DFT results

crystal; space group; case; functional; remark; result
SiO2 on Si(001), model 2; -; Si dangling bond (backed by three Si, a centre of the Pb family) near the interface, 1.1 Å into the Si from interface 1, total charge 0, reaction: Si• + H2 → Si-H + H; HSE06 + transition-state theory with a kT/h prefactor; "one path at one site in one model; the released atom ends up bonded, not free; this method missed its lab check"; "base-10 logarithm of the zero-point-corrected forward rate in s⁻¹ at 125 °C 2.7; base-10 logarithm of the zero-point-corrected forward rate in s⁻¹ at 400 °C 7.1"
B segregated to the coincidence interface between Mo(110) and Ru(0001); -; one solute atom per 1.05 nm², matched at 15:16 surface cells, rotated by 24.7°, Ru strained by 3% and 0.9%; DFT-r2SCAN; "this method missed its lab check; an idealized interface, with no sites tried inside the Ru"; "free-surface minus interface segregation energy per solute atom (Rice-Wang, negative = embrittling), with the solute on the Mo fracture surface 0.25 eV; W_sep(segregated) − W_sep(clean), solute on the Mo free surface 0.04 J/m^2"
the reaction Al(C2H5)F* → AlF* + C2H5* on Al-terminated Al3Ta(110); -; -; RPBE//rev-vdW-DF2; this method puts whole depositions too far uphill; reaction energy for separately adsorbed reactants and products 0.59 eV
the gas-phase dissociative electron attachment e⁻ + InMe3(PH3) → InMe2(PH3) + CH3⁻; -; -; CCSD(T)//ωB97X-D3(BJ); not checked against measurements; thermodynamic threshold (T = 0 K) 2.73 eV
BN; F-43m; Cl-for-N substitution (Cl(N)), charge +2; DFT-HSE06; from a small supercell, whose images affect the defect strongly; on-site IFC of Cl (isotropic) 29.2 eV/Å²
Ruddlesden-Popper Sr2TiO4 with Sr-site Ca substitution (x = 1/4 per formula unit); -; stress-free, space group Cm, the ideal Ruddlesden-Popper cell's axes a ≤ b; DFT (LDA); not checked against measurements; "length of lattice vector a 3.831 Å; length of lattice vector b 3.833 Å; unit cell parameter c 12.278 Å; V per formula unit 90.14 Å^3; mean octahedron–anion–octahedron bond angle 177.2 degrees; largest deviation of α, β or γ from 90° 0.1 degrees"
CHC on Al/Sc-terminated Al3Sc(111); -; -; r²SCAN+rVV10//rev-vdW-DF2; the same calculation in rev-vdW-DF2 missed its lab check; ΔE_form (ref. CH4(g) and H2(g)) 3.14 eV
MgO; Fm-3m; in tension along [110], other stresses relaxed; DFT-r2SCAN; past the first instability in r2SCAN; "relative change in volume ΔV/V0 under 17.5% tensile strain 13.0 %; relative change in volume ΔV/V0 under 20% tensile strain 15.1 %; relative change in volume ΔV/V0 under 22.5% tensile strain 17.3 %; relative change in volume ΔV/V0 under 25% tensile strain 19.6 %; relative change in volume ΔV/V0 under 27.5% tensile strain 21.9 %; relative change in volume ΔV/V0 under 30% tensile strain 24.4 %"
[VO2F(OH)]⁻ anion in water; -; tetrahedral, singlet; ωB97M-V/SMD//B3LYP-D4 with no outer waters; -; "ε_HOMO -10.399 eV; E_LUMO (possibly a diffuse state) 0.685 eV; continuum-model energy of solvation -263.3 kJ/mol; molecular dipole moment referenced to the center of mass 3.96 D"
α-cristobalite SiO2(101) surface with 4.9 NH2/nm²; -; band of the antisymmetric N-H stretch of NH2 bonded to Hf and Si (one mode per cell) at the reacting site after the step N-H* + HfCl4 → N-HfCl3* + HCl, 1.6 nm² cell; HSE06-D3(BJ); "one of several forms of this termination; the product may have lower forms"; average interatomic distance in the bonds that stretch 1.017 Å
β-Si3N4(0001) with 6.0 NH2 and 6.0 NH per nm²; -; "F atom (bonded to Hf; one of 2 alike) of intact adsorbed HfF4, coverage 0.67 per nm²"; r²SCAN ΔSCF on r²SCAN+rVV10 geometries; not checked against measurements; "F 1s core-level shift (CLS) from the line of F bound to Hf in gas-phase HfF4 -2.97 eV; F 1s BE shift, initial-state part (reference: F bonded to Hf in gas-phase HfF4) -1.91 eV; final-state relaxation contribution to the F 1s chemical shift from fluorine bonded to hafnium in the free HfF4 molecule -1.06 eV"
rutile TiO2 with 2 Al for Ti and 1 O vacancy in 8 formula units; -; lowest arrangement found, (110) film strained 50% of the way to the lattice of IrO2, space group Cm, the ideal rutile cell's axes a ≤ b, single domain at 0 K and fixed strain; DFT-PBEsol; "the same calculation in r2SCAN+rVV10 missed its lab check; the cell is polar, so this may be a frozen ferroelectric's response; undoped rutile TiO2 comes out much too soft"; "average static permittivity ⟨εs⟩ 49.4; static out-of-plane permittivity 31.0; εs along a 32.3; static relative permittivity along the b axis 32.3; static relative permittivity along the c axis 83.6"
gas-phase dissociative ionization e⁻ + Zr(NEtMe)4 → Zr(NEtMe)3⁺ (rearranged) + NEtMe + 2 e⁻; -; -; B2GP-PLYP-D3(BJ)//ωB97X-D3(BJ); not checked against measurements; thermodynamic threshold (T = 0 K) 8.56 eV
TiN(100) (clean surface); -; "reaction RuCp2 → C10H9Ru* + H* (by C-H scission, with the H going to the surface's N; RuCp2 = bis(cyclopentadienyl)ruthenium) at a full inhibitor layer of ethanol (bound by EtOH → C2H5O* + ½ H2; 6.7 per nm²), 1.78 nm² cell"; rev-vdW-DF2//r²SCAN+rVV10; "not checked against measurements; from a constrained structure, not a true saddle"; "apparent activation energy relative to the separated reactants 4.02 eV; reaction barrier from the adsorbed state 4.43 eV; shift of the transition-state energy by the inhibitor, inhibited less uninhibited surface, each at its best site 3.60 eV"
neutral Sn atom interacting with a second neutral Sn atom in vacuum; -; lowest electronic state found, classical scattering by the repulsive part of the potential, by centre-of-mass energy; scalar-relativistic LDA; not checked against measurements; "transport cross-section σtr at E = 100 eV 5.37 Å²; transport cross-section σtr at E = 300 eV 3.56 Å²; transport cross-section σtr at E = 1000 eV 2.04 Å²; transport cross-section σtr at E = 3000 eV 1.10 Å²"
pristine copper (111) substrate; -; "F atom (bonded to C; one of 3 alike) of intact adsorbed CF3, coverage 1.14 per nm²"; RPBE ΔSCF on r²SCAN+rVV10 geometries; its lab check passed, but had no case like this; binding energy Eb of the fluorine 1s level with respect to the Fermi energy after calibration to one experimental line 685.87 eV
OH-terminated amorphous HfO2 (6.7 OH nm⁻²); -; 2,2,6,6-tetramethyl-3,5-heptanedione (enol) adsorbed, 2.39 nm² cell, gas at 10 Pa; transition-state theory on ωB97M-V//r²SCAN+rVV10; "not checked against measurements; one patch of a glass that a learned potential made"; log10 of the equilibrium fractional coverage of the molecular (non-dissociated) precursor state at 250 °C, ignoring its reactions 0.0
monoclinic ZrO2; -; Hg-for-Zr substitution (Hg(Zr)), net spin 1 μB at charge -3 and 0 μB at charge -4; DD-r²SCAN; "one charge is never the lowest (negative U); it has rearranged away from the named sites"; "mass-weighted displacement ΔQ between charge states -3 and -4 6.72 amu^½ Å; largest atomic displacement between the -3 and -4 charge states 0.43 Å"
cleavage of fluorine from surface-bound SiF3, with SiF2 and F both staying adsorbed, on TaSi2(10-12) terminated by silicon; -; -; optB88-vdW//rev-vdW-DF2; "the same calculation in rev-vdW-DF2 missed its lab check; the top lies below the separated reactants or products"; barrier height from the adsorbed reactant to the transition state 0.26 eV
gas-phase ion-pair formation e⁻ + MoPhF5 → MoF5⁻ + Ph⁺ + e⁻; -; -; PBE0-D3(BJ)//ωB97X-D3(BJ); not checked against measurements; thermodynamic threshold (T = 0 K) 6.48 eV
CH3CHC(O)CCHCHC adsorbed on Ir(111); -; -; RPBE//rev-vdW-DF2; the same calculation in rev-vdW-DF2 missed its lab check; E_f [CH4(g)/H2O(g)/H2(g) reference] 9.48 eV
amorphous 1:2:1 indium-gallium-zinc oxide; -; "H atom (neighbours Ga at 1.64 Å (which has 3 O), Zn at 1.86 Å (4 O); nearest O at 2.81 and 2.87 Å) at an O vacancy holding one H (charge +1; as H on metal; the missing O was bonded to 1 In, 1 Ga and 1 Zn; nearest metals Ga at 1.7 Å, Zn at 1.9 Å, In at 2.9 Å, Zn at 3.5 Å and Ga at 3.5 Å)"; DFT-r2SCAN; "such values missed their lab check, which had only other elements; a learned potential made the glass; includes a lasting rearrangement of the glass"; "²H quadrupolar coupling constant (C_Q) 0.082 MHz; asymmetry parameter η of the electric field gradient tensor 0.03"
RhGa3; P42/mnm; r2SCAN structure; PBEsol + Boltzmann transport with a constant relaxation time; "the same calculation in r2SCAN missed its lab check on Hall coefficients for a constant mean free path; a component's sign depends on the scattering that is assumed"; "ordinary RH at 295 K (H ∥ a, low-field limit, negative if electron-like) -3.02 ×10⁻¹⁰ m³/C; ordinary weak-field Hall coefficient at 295 K with the field along the c axis (negative for electron-like carriers) -34.4 ×10⁻¹⁰ m³/C; ordinary Hall coefficient R0 in the weak-field limit at 295 K, averaged over directions (negative for electron-like carriers) -13.5 ×10⁻¹⁰ m³/C"
diamond cubic Si; Fd-3m; interstitial Sc, charge +1, spin 1, about C3v symmetry, nucleus: Si with 4 Si at 2.34 to 2.45 Å and 1 Sc at 2.82 Å, 2.82 Å from the atom with the most spin, mean of 3 alike; PBEsol on HSE06 geometries; "the ground state is unsure; the isotropic part lacks core polarization"; "isotropic hyperfine constant a(²⁹Si) -1.32 MHz; ²⁹Si anisotropic hyperfine parameter b (with A∥ = a + 2b) -3.71 MHz"
sapphire (Al2O3); -; H–vacancy defect pair (H(i)–V(O)), charge 0, spin 1/2, about C1 symmetry, nucleus: O with 4 Al at 1.85 to 1.96 Å, 1.87 Å from the atom with the most spin; DFT-HSE06; this charge is never the stable one; "oxygen-17 hyperfine interaction tensor eigenvalue closest to zero -38.8 MHz; ¹⁷O A-tensor eigenvalue of intermediate magnitude -38.9 MHz; largest-magnitude principal value of the ¹⁷O hyperfine tensor -50.0 MHz; core contribution to the ¹⁷O Fermi contact term 2.09 MHz"
aqueous cleavage of the Si-O bond of SiF3-OSO2OH (a cluster model of SiO2 in sulfuric acid) by HF2⁻; -; 3 further explicit waters, etchant at 1 mol/L, associative path; B3LYP-D4/C-PCM; this method missed its lab check; free energy rise between the two structures that determine the ωB97M-V barrier (25 °C) 20.5 kJ/mol
gaseous CrCp⁻; -; septet, anion of: (cyclopentadienyl)chromium; PBE0-D3(BJ)//ωB97X-D3(BJ); the quintet is spin-contaminated, so the true gap may differ much; electronic energy of the S = 2 state relative to the S = 3 state 0.58 eV
pristine molybdenum (110) substrate; -; "surface Mo atom (bonded to 10 Mo, and to N of the adsorbate; 0.2 Å above the adsorbate-free surface's top heavy atom; one of 3 alike) beside intact adsorbed ZrCp(NMe2)3, coverage 0.89 per nm²"; PBEsol ΔSCF on r²SCAN+rVV10 geometries; its lab check passed, but had no case like this; "binding energy Eb of the molybdenum 3d5/2 level with respect to the Fermi energy after calibration to one experimental line 227.84 eV; Mo 3d5/2 BE shift from the substrate signal -0.06 eV"
electron-impact ion-pair formation from gas-phase LaF3 giving LaF2⁺ and F⁻; -; -; B2GP-PLYP-D3(BJ)//ωB97X-D3(BJ); not checked against measurements; thermodynamic threshold (T = 0 K) 8.96 eV
amorphous In-Ga-Zn oxide (In:Ga:Zn = 5:1:6); -; "Zn atom (bonded to 4 O; 3.88 Å from the defect) at interstitial H (charge -1; as a hydroxyl; nearest metals Zn at 2.4 Å, Zn at 2.5 Å, Zn at 2.5 Å, Ga at 2.7 Å and In at 2.8 Å)"; LAK on r²SCAN geometries; "such values missed their lab check; a learned potential made the glass; it may ionize in a larger cell; metals trap two of the electrons, and in HSE06 such forms are almost never as stable as charge +1; includes a lasting rearrangement of the glass"; ⁶⁷Zn quadrupole coupling constant (C_Q) -27.5 MHz
gas-phase dissociation GaMe2(OPh)⁺ → GaMe(OPh) + CH3⁺; -; -; ωB97M-V//ωB97X-D3(BJ); not checked against measurements; reaction energy for dissociation at 0 K 5.49 eV
exchange reaction C7H6O3 + [SiO(OH)3]⁻ ⇌ H2O + [Si(C7H4O3)(OH)3]⁻ in aq. solution; -; ligand, in any protonation state: salicylate; ωB97M-V/C-PCM//B3LYP-D4 with no outer waters; not checked against measurements, and ωB97M-V/SMD's mean absolute error on binding constants is 8.1 log units; log K at 25 °C 7.1